ωB97X-D3(BJ) gives gaseous YH(NHMe)2⁻ (doublet, anion of: hydridobis(methylamido)yttrium) an Y–H interatomic distance (central atom to ligand) of 2.073 Å, an Y–N interatomic distance (central atom to ligand) of 2.176 Å, a minimum H-Y-N angle of 106 deg, a widest angle at yttrium between Y–H and Y–N bonds of 112 deg and a N–Y–N interatomic angle of 104 deg.